Compound	Symmetry	System	Functional	Calculated maximum bandgap in the neighbourhood of the Fermi energy [eV]	Calculated HOMO-LUMO gap [eV]
Zn2SnSiN4	Pmn21	Ge substituting for Si, 1 in 4	DSH	2.893	2.893
monoclinic FeSeS	P2_1/c	-	hybrid DFT (HSE06)	2.234	2.234
CdAl4As4Se	R3m	-	r2SCAN+D3(BJ)-ATM	1.922	1.922
rhombohedral RbTlI2	R-3m	substitutional lead impurity at the thallium site, 1 of 7 replaced	DFT (r2SCAN)	2.579	0.686